Computed values

Al2 Ba1 O6 Te1 (space group #15)
functional: DFT (r2SCAN)
absolute value of the nuclear quadrupole coupling constant of aluminum: 6.79 MHz
highest Al NQR frequency: 1.92 MHz
tellurium electric field gradient (Vzz): -43.3 ×10²¹ V/m²
η of the EFG at Te: 0.41

Ba1 Ge1 Zn1 (space group #187)
functional: DFT (r2SCAN)
absolute value of the nuclear quadrupole coupling constant of zinc: 31.7 MHz
highest Zn NQR frequency: 9.51 MHz
germanium electric field gradient (Vzz): -2.26 ×10²¹ V/m²
η of the EFG at Ge: 0.00
absolute value of the nuclear quadrupole coupling constant of germanium: 10.7 MHz
highest Ge NQR frequency: 1.78 MHz

Ba1 Hg1 O2 (space group #166)
functional: DFT (r2SCAN)
absolute value of the nuclear quadrupole coupling constant of oxygen: 8.38 MHz
highest O NQR frequency: 2.51 MHz

K2TiSi3O9 (space group P63/m)
functional: DFT (r2SCAN)
absolute value of the nuclear quadrupole coupling constant of titanium: 5.41 MHz
highest Ti NQR frequency: 1.16 MHz
silicon electric field gradient (Vzz): 3.36 ×10²¹ V/m²
η of the EFG at Si: 0.92